Simulation summary

WCr₂B₃ (tungsten chromium boride) (Amm2, #38) by DFT (PBE) => calculated VBM–CBM gap 0.0 eV